Simulation summary

We ran r2SCAN meta-GGA on Pd substituting for Mg (PdMg) in α-magnesium nitride (1 in 24) and found that its substitution energy is 4.03 eV.

When Zr substituting for La (site 1 of 2) in CaLa5S8 in I-4 (1 in 10) is calculated with HSE06 hybrid DFT, the substitution energy is 2.18 eV.

We ran HSE06 hybrid DFT on W substituting for U in Ba2UMnO6 in Fm-3m (1 in 4) (remark: doubtful: it includes the strain energy of another functional's geometry) and found that its substitution energy is 3.16 eV.

We ran HSE06 hybrid DFT on In substituting for Zn (InZn) (site 2 of 2) in ordered Cd0.25Zn0.75Se in Pmm2, #25 (1 in 12) (remark: doubtful: it includes the strain energy of another functional's geometry) and found that its substitution energy is 1.65 eV.

We ran vdW-DF-C09 on Te substituting for Ge in pyrite-type GeN2 in Pa-3 (1 in 8) (remark: doubtful: it includes the strain energy of another functional's geometry) and found that its substitution energy is 4.95 eV.

When Pb substituting for In (PbIn) in Au2InSr in R-3m, #166 (1 in 8) is calculated with GGA-PBEsol, the substitution energy is 0.53 eV.

We ran PET-OMat-S (machine-learned potential) on Ga substituting for Zn (GaZn) in BaCaS3Zn in Cmcm, #63 (1 in 6) and found that its substitution energy is 0.71 eV.

We ran HSE06 hybrid DFT on P substituting for N (PN) (site 1 of 2) in N3OTi8 in C2/m, #12 (1 in 9) and found that its substitution energy is 2.97 eV.

When S substituting for O in Sr2CuO2Cl in R-3m (1 in 8) is calculated with r2SCAN+D4, the substitution energy is 2.30 eV.

When Ti substituting for Hf in Hf2TaNbGe2 in Immm (1 in 10) is calculated with GGA-PBEsol, the substitution energy is 0.41 eV.

When Pd substituting for Cu (PdCu) (site 1 of 3) in AgAl6Cu3 in P3m1, #156 (1 in 12) is calculated with GGA-PBEsol (remark: doubtful), the substitution energy is -1.76 eV.

When Cd substituting for Ga (CdGa) (6-fold site) in Cu2Ga9Y3 in C2/m, #12 (1 in 18) is calculated with GGA-PBEsol, the substitution energy is 0.41 eV.

When K substituting for Bi (KBi) in Bi2O9Si3 in P6_3/m, #176 (1 in 4) is calculated with mBEEF (remark: doubtful: it includes the strain energy of another functional's geometry), the substitution energy is 1.49 eV.

We ran GGA-PBEsol on Si substituting for P (SiP) in CdP2Rb4 in R-3m, #166 (1 in 8) and found that its substitution energy is 2.00 eV.

We ran HSE06 hybrid DFT on Sc substituting for Zr (site 2 of 2) in ZrMoN2 in R-3 (1 in 12) and found that its substitution energy is -0.11 eV.

We ran HSE06 hybrid DFT on Mo substituting for Zr (next to 3 Si and 4 Zn) in Zr2ZnSi in C2 (1 in 14) and found that its substitution energy is 1.55 eV.